Simulation summary

HSEsol predicts that PtPdF8 (Imm2, No. 44) (remark: doubtful: the cell and its end members may not have kept one structure) has a mixing energy relative to PdF4 and PtF4 in the I41md structure of -3.143 meV per atom.